Computed values

r²SCAN+rVV10 predicts that Cd on As's site in As2Se3 [C2/m] (on the 4i site with 6 Se neighbours at a mean 2.68 Å) has a r$_{min}$(Cd–Se), charge state q = -1 of 2.72 Å and a distance of the Cd atom from the lattice site, charge -1 of 0.09 Å.